First-principles data

Within LDA, (Sr, W) co-doped monoclinic HfO2 (P21/c) with 3.12% Sr and 3.12% W on the cation sites (relaxed lattice parameters and positions (zero stress), one Hf30SrWO64 SQS, no configurational averaging) (remark: not checked against measurements) is found to have an energy relative to the polar Pca21 phase of -40.7 meV per formula unit.
Sr-substituted, O-deficient nonpolar orthorhombic HfO2 (Pbcn), with Sr on 3.12% of the cation sites, compensating vacancies on 1.56% and uncompensated vacancies on 3.12% of the O sites (relaxed lattice parameters and positions (zero stress), one Hf31SrO61 SQS, no configurational averaging) was studied in r2SCAN+rVV10 (remark: not checked against measurements; an electronic state is unsure), where its energy relative to the polar Pca21 phase equals 99.2 meV per formula unit.
antipolar orthorhombic (Pbca) Hf0.5Zr0.5O2 co-doped with 6.25 cat.% Sr and 6.25 cat.% W (relaxed lattice parameters and positions (zero stress), one Hf14Zr14Sr2W2O64 SQS, no configurational averaging) was studied in r2SCAN+rVV10 (remark: not checked against measurements), where its energy relative to the polar Pca21 phase equals -15.1 meV per formula unit.
tetragonal P42/nmc ZrO2 with Y and W substituting 6.25% and 3.12% of the cations, respectively (relaxed lattice parameters and positions (zero stress), one Zr29Y2WO64 SQS, no configurational averaging) was studied in LDA (remark: the same calculation in r2SCAN+rVV10 missed its lab check), where its energy relative to the polar Pca21 phase equals -12.0 meV per formula unit.
antipolar orthorhombic (Pbca) Hf0.75Zr0.25O2 with Ge on 3.12% of the cation sites (stress-free, one quasi-random Hf23Zr8GeO64 cell) was studied in r²SCAN (remark: not checked against measurements), where its energy relative to the polar Pca21 phase equals -0.4 meV per formula unit.
antipolar orthorhombic (Pbca) Hf0.5Zr0.5O2 with Sc on 3.12% of the cation sites and P on 3.12% of the cation sites (stress-free, one quasi-random Hf15Zr15ScPO64 cell) was studied in GGA-PBEsol (remark: not checked against measurements), where its energy relative to the polar Pca21 phase equals -1.8 meV per formula unit.
Within HSE06 on r2SCAN+rVV10 geometries, antipolar orthorhombic (Pbca) Hf0.5Zr0.5O2 with N on 3.12% of the anion sites and F on 3.12% of the anion sites (relaxed lattice parameters and positions (zero stress), one Hf16Zr16O60N2F2 SQS, no configurational averaging) (remark: not checked against measurements) is found to have an energy relative to the polar Pca21 phase of -9.4 meV per formula unit.
tetragonal (P42/nmc) Hf0.5Zr0.5O2 with Eu on 12.5% of the cation sites and compensating vacancies on 3.12% of the O sites (stress-free, one quasi-random Hf14Zr14Eu4O62 cell) was studied in HSE06 on r2SCAN+rVV10 geometries (remark: the same calculation in r2SCAN+rVV10 missed its lab check; the tetragonal cell is distorted, and is tetragonal only on average; nearer to cubic than to tetragonal), where its energy relative to the polar Pca21 phase equals -19.6 meV per formula unit.
(Ge, Ce) co-doped monoclinic ZrO2 (P21/c) with 3.12% Ge and 3.12% Ce on the cation sites (relaxed lattice parameters and positions (zero stress), one Zr30GeCeO64 SQS, no configurational averaging) was studied in HSE06 on r2SCAN+rVV10 geometries (remark: not checked against measurements), where its energy relative to the polar Pca21 phase equals -55.2 meV per formula unit.
Within HSE06 on r2SCAN+rVV10 geometries, P42/nmc tetragonal HfO2, Ho on 6.25% of cation sites, compensating O vacancies on 1.56% of O sites (relaxed lattice parameters and positions (zero stress), one Hf30Ho2O63 SQS, no configurational averaging) (remark: the same calculation in r2SCAN+rVV10 missed its lab check) is found to have an energy relative to the polar Pca21 phase of 39.0 meV per formula unit.
Within GGA-PBEsol, tetragonal (P42/nmc) Hf0.75Zr0.25O2 with Ga on 6.25% of the cation sites and compensating vacancies on 1.56% of the O sites (stress-free, one quasi-random Hf23Zr7Ga2O63 cell) (remark: the same calculation in r2SCAN+rVV10 missed its lab check; the tetragonal cell is distorted, and is tetragonal only on average) is found to have an energy relative to the polar Pca21 phase of 11.9 meV per formula unit.
Within HSE06 on r2SCAN+rVV10 geometries, Cr-substituted m-phase Hf0.5Zr0.5O2 (P21/c) with a Cr cation fraction of 12.5% and a compensating O-vacancy fraction of 3.12% (relaxed lattice parameters and positions (zero stress), one Hf14Zr14Cr4O62 SQS, no configurational averaging) (remark: not checked against measurements) is found to have an energy relative to the polar Pca21 phase of -66.1 meV per formula unit.
ZrO2:Sc,Cl (Pbcn, Sc cation fraction 3.12%, Cl anion fraction 1.56%) (relaxed lattice parameters and positions (zero stress), one Zr31ScO63Cl SQS, no configurational averaging) was studied in GGA-PBEsol (remark: not checked against measurements), where its energy relative to the polar Pca21 phase equals 101.6 meV per formula unit.
antipolar orthorhombic (Pbca) HfO2 with Sc on 6.25% of the cation sites and P on 6.25% of the cation sites (stress-free, one quasi-random Hf28Sc2P2O64 cell) was studied in r2SCAN+rVV10 (remark: not checked against measurements), where its energy relative to the polar Pca21 phase equals 6.1 meV per formula unit.
the antipolar Pbca phase of Hf0.5Zr0.5O2 with 6.25% of the cations replaced by Al, another 3.12% by Ti and 1.56% of the O atoms removed for charge compensation (relaxed lattice parameters and positions (zero stress), one Zr15Hf14Al2TiO63 SQS, no configurational averaging) was studied in GGA-PBEsol (remark: not checked against measurements), where its energy relative to the polar Pca21 phase equals -2.1 meV per formula unit.
antipolar orthorhombic (Pbca) ZrO2 co-doped with 6.25 cat.% Sc and 6.25 cat.% V (relaxed lattice parameters and positions (zero stress), one Zr28Sc2V2O64 SQS, no configurational averaging) was studied in LDA (remark: not checked against measurements), where its energy relative to the polar Pca21 phase equals -6.3 meV per formula unit.